Computed values

With GGA-PBEsol, we obtain for the band of the antisymmetric deformation of CH3 bonded to N (mixed with the umbrella of CH3 bonded to N; 8 modes per cell) at the reacting site after the step N-H* + SiMe2(NMe2)2 → N-SiMe(NMe2)2* + CH4 on β-Si3N4(0001) functionalized with NH2 at 6.0/nm² and NH at 6.0/nm² (simulation cell of 1.5 nm²) (remark: such values missed their lab check in r2SCAN+rVV10; the product may have lower forms) an intensity-weighted ⟨ν̃_harm⟩ of 1420 cm⁻¹.

With r2SCAN+rVV10, we obtain for the band of the Si-O stretch of OH bonded to Si (mixed with the bend of OH bonded to Si; motion of the slab's own bonds; the higher in wavenumber of 2 such; one mode per cell) at the reacting site after the step O-H* + HfCl4 → O-HfCl3* + HCl on a-SiO2 (4.1 OH/nm²) (simulation cell of 1.5 nm²) (remark: such values missed their lab check in r2SCAN+rVV10; one small patch, and a learned potential made the glass; the product may have lower forms) an ω_harm of 1064 cm⁻¹ and a harmonic frequency with H replaced by D of 1019 cm⁻¹.

Calculations on the band of the torsion of SiH bonded to Si (mixed with the bend of H bonded to two Si; one mode per cell) at the reacting site after the step SiH2CH3* → SiH* + CH4(g) (at two bonded surface atoms (Si-SiH2CH3 and Si-H)) on (110)-oriented silicon with hydrogen surface termination outside the reaction site (simulation cell of 1.3 nm²) with rev-vdW-DF2 (remark: the product may have lower forms) yield an ω_harm of 506 cm⁻¹.

With r²SCAN, we obtain for the C_O–H_i center in monoclinic HfO2 (charge +1, at a 3-fold site of O, C1 symmetry, local vibrational mode: the 2nd highest of 3, a bend or wag of H across its bond to C) a harmonic vibrational wavenumber of 1371 cm⁻¹, a wavenumber ν̃ in the harmonic approximation for ²H on the defect's H site of 1021 cm⁻¹, a harmonic vibrational wavenumber after ¹²C → ¹³C isotopic substitution of the defect's C of 1368 cm⁻¹ and a ¹⁸O-labelled mode wavenumber in the harmonic approximation (label replacing one ¹⁶O at 1.53 Å from the C of the defect) of 1367 cm⁻¹.